Computed values

Hf$_4$BN$_3$ (Pm$\bar{3}$m), temperature: 300 / Boltzmann equation in PET-MAD, on a structure that the potential relaxed and DFT didn't (remark: without scattering by electrons; metallic, and in good metals electrons carry most of the heat; the lattice part leaves out scattering by electrons, so may be too high) / BTE-calculated LTC along the b axis at 300 K using a machine-learning force field (MLFF) 29.45 W m-1 K-1 / lattice thermal conductivity along the c axis at 300 K (BTE, MLIP) 29.45 W m-1 K-1
CaCuO$_2$ (P4/mmm), temperature: 300 / Boltzmann equation in PET-OMat, on a structure that the potential relaxed and DFT didn't (remark: without scattering by spins) / BTE-calculated LTC along the b axis at 300 K using a machine-learning force field (MLFF) 8.26 W m-1 K-1 / lattice thermal conductivity along the c axis at 300 K (BTE, MLIP) 4.29 W m-1 K-1